CoRh<sub>4</sub>Ga<sub>5</sub> (P4/mmm, no. 123) / r²SCAN / first-neighbor distance r(Co–Ga) 2.50 Å / first-neighbor distance r(Rh–Ga) 2.58 Å